Computed values

## amorphous SiO2 with 4.1 OH/nm², reaction O-H* + Ru(chd)(CO)3 → O-Ru(CO)3(chd·H)* (Ru(chd)(CO)3 = tricarbonyl(1,3-cyclohexadiene)ruthenium) at a full inhibitor layer of trimethoxy(propyl)silane (bound by Si(nPr)(OMe)3 + H* → SiC5H13O2* + CH4O; 2.8 per nm²), 1.45 nm² cell
optB88-vdW//r²SCAN+rVV10 results
remark: not checked against measurements; from a constrained structure, not a true saddle; one patch of a glass that a learned potential made; the slab has a lower form
transition-state energy (relative to the separated reactants): 5.18 eV
activation barrier (from the adsorbed state): 5.96 eV
shift of the transition-state energy by the inhibitor (inhibited less uninhibited surface, each at its best site): 5.52 eV

## low-density amorphous structure of InGaZnO4 at 5.24 grams per cubic centimetre, O atom (bonded to 1 In, 1 Ga and 2 Zn; 3.76 Å from the defect) at interstitial H (charge +1; as a hydroxyl; nearest metals Ga at 2.5 Å, Ga at 2.6 Å, Zn at 2.6 Å, In at 2.7 Å and Ga at 2.9 Å)
r²SCAN results
remark: not checked against measurements; a learned potential made the glass; without the cell's charged background, about 0.2 eV higher per unit of positive charge; with the core hole its sign may differ
initial-state O 1s binding-energy shift (relative to its element's mean in the defect-free film): -0.16 eV
initial-state O 1s binding-energy shift (relative to the same atom without the defect): 0.10 eV

## unsupported (001) nanosheet comprising 3 cationic layers of orthorhombic Pca21-HfO2, polar axis c, bare
r²SCAN+rVV10 results
remark: not checked against measurements
energy of the crystal that it was cut from relative to the bulk monoclinic (P21/c) phase: 44.8 meV per cation

## CCCC(a) → 2 C2(a) over Ru(0001)
rev-vdW-DF2 results
remark: the barrier may be too low, as DFT didn't follow the whole path
C-C distance in the transition state (breaking bond): 2.04 Å
magnitude of the transition state's imaginary frequency (rigid slab): 303 cm-1
net Bader charge on the adsorbate in the transition state: -1.63 e
zero-point correction to the forward barrier: -0.05 eV